First-principles data

compound & space group & case & functional & Seebeck coefficient at 300 K and a carrier concentration of 1e+18 cm⁻³ [μV K⁻¹] & Seebeck coefficient at 300 K and a carrier concentration of 1e+19 cm⁻³ [μV K⁻¹] & Seebeck coefficient at 300 K and a carrier concentration of 1e+20 cm⁻³ [μV K⁻¹] & Seebeck coefficient at 300 K and a carrier concentration of 1e+21 cm⁻³ [μV K⁻¹] \\
\hline
GaInS₂Se₂Zn & P1 & holes & r2SCAN with spin–orbit coupling & 556 & 362 & 189 & 73 \\